{"compound": "beta-TeI", "system": "neutral missing Te atom (3-fold site), simulation box of 24 atoms", "observed": "undoped TeI (β, C2/m): band gap 0.78 eV (single crystal, thermal gap from conductivity, electrical conductivity vs temperature)", "method": "HSE06+D3(BJ)", "calculated largest spacing between adjacent energy levels near the Fermi level [eV]": 1.279, "calculated energy separation between the highest filled and lowest empty states [eV]": 1.279}
{"compound": "MgMoN2", "space_group": "P63/mmc", "method": "DD-r2SCANH", "calculated largest spacing between adjacent energy levels near the Fermi level [eV]": 1.249, "calculated energy separation between the highest filled and lowest empty states [eV]": 1.249}
{"compound": "MgCr3VS8", "space_group": "R3m", "system": "Pb substituting for Cr, 1 in 6", "method": "HSE", "calculated largest spacing between adjacent energy levels near the Fermi level [eV]": 0.262, "calculated energy separation between the highest filled and lowest empty states [eV]": 0.262, "total spin magnetic moment of the cell [Bohr magnetons]": 16, "largest on-site spin moment [Bohr magnetons]": 3.058}
{"compound": "orthorhombic MgB4", "space_group": "Pnma", "system": "B-site Sn (5-fold site), 1-in-32 replacement", "method": "HSE", "calculated largest spacing between adjacent energy levels near the Fermi level [eV]": 0.265, "calculated energy separation between the highest filled and lowest empty states [eV]": 0.000}